{"formula": "IrO2(110) contact on BaSnO3(100)", "xc": "r2SCAN+rVV10 with HSE06 band edges", "remark": "this method failed a lab check: a barrier's change between two metals on one substrate", "n-type Schottky barrier [eV]": 0.296, "p-type Schottky barrier [eV]": 2.29}
{"formula": "SiC2N4(100)/BaSe(100)", "xc": "r2SCAN+rVV10", "W_sep [J m-2]": 0.916, "minimum distance across the interface d_min [Å]": 2.30, "interfacial dipole [eV]": 2.85}
{"formula": "HgCdTe2(100) [zincblende (110)] on an InS(010) substrate", "xc": "r2SCAN+rVV10 with HSE06 band edges", "valence band offset (HgCdTe2 relative to InS) [eV]": 0.667, "conduction band offset (HgCdTe2 relative to InS) [eV]": -0.788}
{"formula": "Pmmn Cu3Al(001) on Fm-3m Cu(111), fit 2", "xc": "r2SCAN+rVV10", "W_sep [J m-2]": 3.34, "minimum distance across the interface d_min [Å]": 2.43, "work function difference (Cu3Al minus Cu) [eV]": -0.138}
{"formula": "I41/amd CaCrO4(110) on Pmn21 Cu2HgSiS4(110)", "xc": "r2SCAN+rVV10 with HSE06 band edges", "valence band offset (CaCrO4 relative to Cu2HgSiS4) [eV]": -2.53, "conduction band offset (CaCrO4 relative to Cu2HgSiS4) [eV]": -0.614}
{"formula": "Cu2SnTe3(010)/Ti5Se4(100)", "xc": "r2SCAN+rVV10", "W_sep [J m-2]": 0.990, "minimum distance across the interface d_min [Å]": 2.44, "work function difference (Cu2SnTe3 minus Ti5Se4) [eV]": 0.905}
{"formula": "Pm-3n Nb3Sn(111) on P63/mmc Ru(0001)", "xc": "r2SCAN+rVV10", "W_sep [J m-2]": 4.32, "minimum distance across the interface d_min [Å]": 2.51, "work function difference (Nb3Sn minus Ru) [eV]": -1.42}
{"formula": "Nb3AsTe3", "sg": "P63/m", "xc": "r²SCAN", "volume per atom [Å3/atom]": 24.4}
{"formula": "hexagonal NbN(10-10)/InPS4(100)", "xc": "r2SCAN+rVV10", "minimum distance across the interface d_min [Å]": 3.07, "interfacial dipole [eV]": 0.276}
{"formula": "Fe3Si(110)/GdGaO3(001)", "xc": "r2SCAN+rVV10", "minimum distance across the interface d_min [Å]": 2.03, "interfacial dipole [eV]": 1.01}
{"formula": "Ni3P(100)/TiO2(100) [P4_2/mnm], lattice match 2", "xc": "r2SCAN+rVV10", "remark": "this method failed a lab check: work of separation", "W_sep [J m-2]": 1.12}
{"formula": "wurtzite-derived N3PZn2", "case": "(010) face", "xc": "r2SCAN+rVV10", "γ_surf [J m-2]": 1.83}
{"formula": "Cr/SiGe(001) interface", "xc": "r2SCAN with HSE06 band edges", "n-type Schottky barrier [eV]": 0.641, "p-type Schottky barrier [eV]": 0.393}
{"formula": "ScNi2(110)/CdTe(110)", "xc": "r2SCAN+rVV10", "minimum distance across the interface d_min [Å]": 2.50, "interfacial dipole [eV]": 0.0553}
{"formula": "CoSi2(111) contact on Ag3PSe4(110)", "xc": "r2SCAN+rVV10 with HSE06 band edges", "remark": "this method failed a lab check: a barrier's change between two metals on one substrate", "n-type Schottky barrier [eV]": 0.827, "p-type Schottky barrier [eV]": 0.500}
{"formula": "Cu2SnTe3", "sg": "Imm2", "case": "(112) face", "xc": "r2SCAN+rVV10", "γ_surf [J m-2]": 0.49}